formula, space group, case, method, remark, result
"NH2/NH-terminated β-Si3N4(0001) (6.0 and 6.0 nm⁻², respectively)", -, "reaction N-H* + N-Si(NH2)3* → (N)2Si(NH2)2* + NH3 (condensation; following N-H* + SiCl4 → N-SiCl3* + HCl and then N-SiCl3* + NH3 → N-SiCl2(NH2)* + HCl and then N-SiCl2(NH2)* + NH3 → N-SiCl(NH2)2* + HCl and then N-SiCl(NH2)2* + NH3 → N-Si(NH2)3* + HCl; the grafted Si is bonded to one NH of the surface), cell area 1.50 nm²", HSE06-D3(BJ)//r2SCAN+rVV10 with a ωB97M-V cluster correction, not checked against measurements; the by-product is still bonded, "ΔE_rxn to the adsorbed products, prior to product desorption 1.70 eV"
α-GeSe, -, Hf(Ge) center, hybrid DFT (HSE06), "spin-orbit coupling matters here, and is left out; a less sure level; less sure for a partly filled d or f shell", (+1/0) level's depth below the conduction band minimum 0.18 eV
interstitial C near the interface of SiO2 on the polar faces of 4H-SiC (model 3), -, "4.9 Å into the amorphous SiO2 from interface 1, the Si face, (0001), of 4H-SiC against SiO2, bonded to 1 O + 1 Si at charge +2, bonded to 1 O + 2 Si at charge -1", hybrid DFT (HSE06), one site in one model; this method missed its lab check, "isotropic part of the C-13 hyperfine tensor on the atom with the most spin, charge state -1 44.6 MHz"
bare Ru(0001) surface, -, "reaction SiMe3(NMe2) → SiMe3* + NMe2* (dissociative adsorption), 1.01 nm² supercell", r2SCAN+rVV10, not checked against measurements, "ΔE_rxn from the separated reactants to the product, at the most favourable site found -2.16 eV"
amorphous Ga-Zn oxide (Ga:Zn = 1:2), -, "O atom (of a hydroxyl; neighbours Ga at 1.88 Å (which has 4 O), Zn at 1.98 Å (4 O), Zn at 2.24 Å (5 O); H at 1.003 Å; 1.0 Å from the defect) at interstitial H (charge +1; as a hydroxyl; nearest metals Ga at 2.4 Å, Zn at 2.5 Å, Zn at 2.5 Å, Zn at 2.6 Å and Zn at 2.8 Å)", r2SCAN with half a core hole, such values missed their lab check; a learned potential made the glass; includes a lasting rearrangement of the glass, shift in the O K-edge absorption threshold with respect to the same atom without the defect 2.01 eV; shift in the center of gravity of the O K-edge absorption relative to the same atom without the defect 1.35 eV
zero-bias MIM junction of FE ZrO2(001) (Pca2_1) with W(110) on both sides, -, "8 cation planes thick, bcc W strained to fit the film, abrupt single-domain model, polarization counted from cubic fluorite, with 1/2 N added for each outermost cation at its top interface, polarized toward the top interface", LDA on r2SCAN+rVV10 geometries, the same calculation in HSE06 missed its lab check, φ_Bn at the interface where P points from the electrode into the film 1.24 eV; electron Schottky barrier height with polarization pointing toward the interface 1.19 eV; E_F − E_V at the interface that the polarisation points away from 2.58 eV; p-type Schottky barrier with polarisation pointing towards the interface 2.63 eV
amorphous SiO2 on amorphous InGaZnO4, -, added C atom (bonded to 2 O at 1.25 to 1.27 Å and 1 In at 2.23 Å; 4.1 Å into the amorphous InGaZnO4 from the interface) at C on O's site with added H (charge +5; 5.2 Å into the amorphous InGaZnO4 from the interface) in a stack, r2SCAN ΔSCF on HSE06 geometries, atoms' shifts narrowly missed their lab check; one small model of the interface; includes a wider rearrangement of the stack; an unsure alignment; atoms move off their sites, C 1s core level to amorphous InGaZnO4 VBM energy separation (calibrated to one measured peak) 286.26 eV
monoclinic HfO2, -, "V(Hf)-W(Hf) pair, charge -1, spin 1/2, about C1 symmetry, nucleus: Hf with 7 O at 2.04 to 2.26 Å, 4.28 Å from the atom with the most spin", PBEsol on HSE06 geometries, this charge is never the stable one; the isotropic part lacks core polarization, isotropic component of the ¹⁷⁷Hf hyperfine tensor 1.59 MHz; ¹⁷⁷Hf anisotropic hyperfine parameter b (A∥ = a + 2b) 0.52 MHz
a-HfO2/a-InGaZn4O7 stack, -, O atom (bonded to 3 Zn at 1.91 to 2.21 Å and 1 In at 2.17 Å; 3.7 Å from the defect's centre; 2.8 Å into the amorphous InGaZn4O7 from the interface) at an O vacancy with added 2 H (charge +2; 1.4 Å into the amorphous InGaZn4O7 from the interface) in a stack, HSE06 ΔSCF, atoms' shifts narrowly missed their lab check; one small model of the interface; includes a wider rearrangement of the stack; atoms move off their sites, O 1s XPS peak shift toward higher binding energy from the average position inside the amorphous InGaZn4O7 before the defect is introduced -0.40 eV
amorphous In-Zn-O with In:Zn = 1:3, -, H on metal at an O vacancy holding one H (charge -1; with two electrons trapped on metals), DFT (r2SCAN), "such values missed their lab check, which had only other elements; a learned potential made the glass; most sites may ionize in a larger cell; some sites aren't minima in HSE06; some sites include a lasting rearrangement of the glass; most sites are probably less stable than at charge +1", "²H nuclear quadrupole coupling constant C_Q (mean absolute value, 27 sites) 0.063 MHz; unsigned quadrupolar coupling C_Q of the ²H nucleus, lowest value among 27 sites 0.031 MHz; ²H C_Q magnitude (max. of 27 sites) 0.092 MHz; SD (1σ) of abs(C_Q) for ²H over 27 sites 0.014 MHz; mean magnitude of the nuclear quadrupole coupling constant C_Q of ²H over the 7 sites bonded to 1 In and 1 Zn 0.065 MHz; size of the quadrupole coupling C_Q of ²H, mean over the 15 sites where it's bonded to 2 Zn 0.061 MHz"
amorphous In-Zn-O with In:Zn = 5:1, -, "In atom (bonded to 5 O; 2.85 Å from the defect) at an O vacancy holding one H (charge -1; as H on metal; the missing O was bonded to 3 In; nearest metals In at 1.7 Å, In at 2.0 Å, In at 2.3 Å, In at 2.9 Å and Zn at 3.4 Å)", DFT (r2SCAN), "not checked against measurements; a learned potential made the glass; the structure isn't a minimum in HSE06; it may ionize in a larger cell; metals trap two of the electrons, and in HSE06 such forms are almost never as stable as charge +1; without the cell's charged background, about 0.2 eV higher per unit of positive charge; with the core hole its sign may differ", initial-state In 1s core-level binding energy shift relative to the In average in the defect-free film 0.26 eV; initial-state ΔBE(In 1s) vs. the same atom without the defect 0.00 eV
H2 adsorbed on Al/Sc-terminated Al3Sc(111) precovered with 16.4 Al per nm², -, 1.16 nm² cell, RPBE//rev-vdW-DF2, the same calculation in rev-vdW-DF2 missed its lab check on clean surfaces, energy of adsorption (negative = exothermic) 0.01 eV
Nb4N3, I4/mmm, "fluorine trapped by the niobium vacancy, energetically most favorable Nb site, F adjacent to 5 Nb and 12 N", DFT (r2SCAN), "rough, from a coarse k-mesh", Ω_rel 1.0 Å^3
SiO2(101) surface (α-cristobalite) bearing 4.9 OH/nm² as single silanols, -, "reaction O-H* + Co(acac)2 → O-Co(acac)* + Hacac (first ligand exchange), 1.63 nm² supercell", r2SCAN+rVV10, -, Co-O bond length of the newly formed bond in the product 1.81 Å
zinc-blende InP, F-43m, "P on In's site next to P on In's site, charge 0, atom: P with 3 In at 2.52 to 2.53 Å, 2.2 Å from the defect", r2SCAN ΔSCF, "such values missed their lab check, which had only other elements; one k-point can split like atoms by about 0.3 eV", P 2p core-level binding energy shift from the defect-free crystal -0.58 eV; initial-state contribution to the P 2p core-level shift relative to the perfect crystal -0.56 eV; core-hole screening component of the phosphorus 2p XPS chemical shift vs. the defect-free crystal -0.02 eV
As2Se3, C2/m, "Sr(As) center, 4i site, CN = 3 (Se), d_avg = 2.47 Å, each μ equal to that of the pure element", hybrid DFT (HSE06), not checked against measurements, formation energy ΔE_f with the Fermi level at the center of the bandgap -3.71 eV; stable charge state q at midgap E_F -1 e; formation energy at the VBM for charge state +1 -3.36 eV; formation energy at the VBM for charge state -1 -3.19 eV
single Cl adatom on bare rutile TiO2(110), -, -, HSE06//r2SCAN+rVV10, the same calculation in r2SCAN+rVV10 missed its lab check on barriers; it may desorb before it hops; the program warned about an electronic state; may depend on the cell and k-mesh; depends on the slab's thickness, "E_d (hopping, second easiest direction) 0.399 eV"
OSG network (SiCOH) of composition Si22C22O33H66 with as many CH3 groups as silicon atoms, -, "reaction Si-O + H2S → Si-SH + H-O of one molecule with one Si-O bond, at a typical Si–O–Si linkage of 148°, breaking bond 1.62 Å, target Si bonded to 3 O and 1 C, leaving O to 2 Si", PBE0-D3(BJ) on r2SCAN+rVV10 geometries, not checked against measurements; the glass is a bond-switching model, initial-state energy (molecule next to the bond) referenced to the free gas and the bare glass -0.45 eV
interstitial O at the Σ3 (112)[1-10] symmetric tilt grain boundary in diamond-cubic Si, -, "most stable site, charge 0, one solute atom per 1.45 nm²", DFT (r2SCAN), -, shortest O-Si distance from the solute 1.64 Å; Bader charge of the oxygen solute -1.70 e; oxygen solute atomic volume from Voronoi analysis 22.4 Å^3
amorphous InGaZnO_x (In/Ga/Zn molar ratio 3/2/1), -, "O atom (bonded to 1 In, 1 Ga and 2 Zn; 3.97 Å from the defect) at interstitial H (charge +1; as a hydroxyl; nearest metals Ga at 2.2 Å, Ga at 2.4 Å, Zn at 2.5 Å, In at 3.0 Å and In at 3.0 Å)", DFT (r2SCAN), "such values missed their lab check; a learned potential made the glass; the sign means little, as η is near 1", C_Q(¹⁷O) 1.33 MHz; EFG asymmetry parameter η 0.91
adsorbate-free CoSi2(111) cut to expose an intact Si-Co-Si sandwich layer, -, "surface Si atom (bonded to 3 Co and 2 Si, and to Cl and W of the adsorbate; level with the adsorbate-free surface's top heavy atom; one of 2 alike) beside intact adsorbed WCl5, areal coverage of 0.91 per square nanometer", RPBE ΔSCF on r2SCAN+rVV10 geometries, "its lab check passed, but had no case like this; may be in another magnetic state; at best metastable, as a reacted form is lower", BE(Si 2p3/2) relative to the Fermi edge with single-line experimental calibration 99.47 eV; ΔBE(Si 2p3/2) vs. the substrate peak -0.03 eV
bare TiN(100), -, "B atom (bonded to 3 C, and to N of the surface) of intact adsorbed BMe3, coverage 0.86 per nm²", PBEsol ΔSCF on r2SCAN+rVV10 geometries, "its lab check passed, but had no case like this; the hole is probably overscreened in this small cell", BE(B 1s) relative to the Fermi edge with single-line experimental calibration 190.23 eV
amorphous In-Ga-O with In:Ga = 1:1, -, "In atom (bonded to 6 O at 2.12 to 2.28 Å), pristine, quenched model 6", LAK on r2SCAN geometries, "such values missed their lab check, which had only other elements; a learned potential made the glass", ¹¹⁵In quadrupolar coupling constant C_Q -153 MHz
gaseous W(CO)5(NH3), -, name: amminepentacarbonyltungsten, binary-encounter-Bethe (BEB) theory on G0W0 levels//ωB97X-D3(BJ), not checked against measurements, electron-impact ionisation rate coefficient for Maxwellian electrons at kT = 2 eV 1.6e-15 m³/s; electron-impact ionisation rate coefficient for Maxwellian electrons at kT = 3 eV 8.3e-15 m³/s; electron-impact ionisation rate coefficient for Maxwellian electrons at kT = 5 eV 4e-14 m³/s; electron-impact ionisation rate coefficient for Maxwellian electrons at kT = 10 eV 1.8e-13 m³/s
amorphous In-Ga oxide (In:Ga = 1:5), -, "Ga atom (neighbours O at 1.86, 1.91, 2.02 and 2.07 Å; nearest metal Ga at 2.82 Å; 1.81 Å from the defect) with the most spin in its sphere at an O vacancy with one H 3.3 Å away (charge 0; as H on metal; the missing O was bonded to 3 Ga; the metals nearest to the vacant site are Ga at 1.4 Å, Ga at 1.8 Å, Ga at 2.2 Å, Ga at 3.2 Å and Ga at 3.6 Å)", DFT (r2SCAN), a learned potential made the glass; this form is never the stable one in HSE06, spin-up minus spin-down s-electron count in the atomic PAW sphere 0.092 electrons; p-orbital spin population in the atom's PAW sphere 0.095 electrons; n_d↑ − n_d↓ in the atom's PAW sphere 0.013 electrons
amorphous Ga-Zn-O with Ga:Zn = 2:1, -, "Zn atom (bonded to 4 O at 1.87 to 2.04 Å), pristine, quenched model 6", LAK on r2SCAN geometries, such values missed their lab check; a learned potential made the glass, C_Q(⁶⁷Zn) -22.5 MHz
"free-standing (11-20) film of hexagonal La2O3, space group P-3m1, 8 cation layers thick", -, "orientation given for a 3.9 × 3.9 × 6.1 Å bulk cell, each surface carrying 2 adsorbed HF per 41 Å²", HSE06 on r2SCAN+rVV10 geometries, not checked against measurements; sensitive to the arrangement of H; the k-mesh can miss a band edge, bulk-referenced electron affinity (average of the two surfaces) 0.42 eV
Ge(111):Cl (1 Cl per top Ge), -, "etch step F(g) → F (on the site's own Ge), with none of the surface's bonds parted (the first reaction of F• near the Ge-Ge back bond of (*Ge)3GeCl), cell area 1.25 nm²", r2SCAN+rVV10, "this method missed its lab check on barriers; a barrierless path may exist; a state is metallic, and so sensitive to the k-mesh; another bond may react more easily; semilocal DFT tends to lower or remove radicals' barriers; the etchant has already bound at the start; the saddle covers only part of the step; the saddle may be that of another motion", reverse barrier 0.14 eV
"2H-WS2:C (P63/mmc, [C] = 7.7×10²⁰ cm⁻³, 2.08% of S sites)", -, "bulk layered host at its undoped r2SCAN+rVV10 lattice constants, regularly spaced neutral dopants, without spin-orbit effects", HSE06 on r2SCAN+rVV10 geometries, not checked against measurements, dopant-induced CB edge shift (host-core reference) 0.079 eV; retained spectral weight at the conduction band minimum (CBM) 91 %; carbon character of the conduction band edge 0.4 %
GaAl3P4, P-43m, "Fe on Al's site, an ordered alloy, with the pure elements as reservoirs", rev-vdW-DF2 with HSE06 band edges, not checked against measurements, formation energy ΔE_f with the Fermi level at the center of the bandgap 2.40 eV; stable charge state q at midgap E_F 0.00 e
monoclinic Ga2O3, -, "V(Ga)-Ca(Ga) pair, charge -1, spin 1/2, on the Ga site with 4 O at a mean 1.84 Å and the Ga site with 6 O at a mean 2.00 Å, about C1 symmetry, nucleus: Ga with 4 O at 1.83 to 1.85 Å, 3.96 Å from the atom with the most spin", r2SCAN on HSE06 geometries, the isotropic part lacks core polarization; in a test radical the isotropic part was over 25% off the all-electron value, Fermi contact term for ⁶⁹Ga 6.03 MHz; Ga-69 dipolar hyperfine constant A_dip (A∥ = A_iso + 2A_dip) 1.15 MHz
gaseous FeCl2, -, name: iron dichloride, binary-encounter-Bethe (BEB) theory on G0W0 levels//ωB97X-D3(BJ), not checked against measurements, total EI cross section (100 eV) 9.89 Å²; total EI cross section (200 eV) 8.06 Å²; total EI cross section (500 eV) 4.92 Å²; total EI cross section (1000 eV) 3.05 Å²